formula & symmetry & system & method & remark & surface energy [J/m²] \\
\hline
Ni2MnTiO6 & R3 & (10-14) surface & r2SCAN+U & may be polar & 1.59 \\
Ag2MnCO2F6 & C2/m & (110) surface & r2SCAN & may be polar & 0.46 \\
ordered LiMg0.5Zn0.5P(101) & P-4m2, No. 115 & - & r2SCAN & may be polar & 0.75 \\
Cs2AgRhCl6(331) & Fm-3m, No. 225 & - & r2SCAN & may be polar & 0.29 \\
LaMoN3(10-11) & P31c, No. 159 & - & r2SCAN & perhaps lowered by a distortion & 0.88 \\
Li5BeMn2N3S & Pc & (010) surface & r2SCAN & - & 0.91 \\
Li2NiMo3N6(10-13) & P63/mcm, No. 193 & - & r2SCAN & - & 1.72 \\
ScW2Re2C4 & P63mc & (10-11) surface & r2SCAN & - & 2.73 \\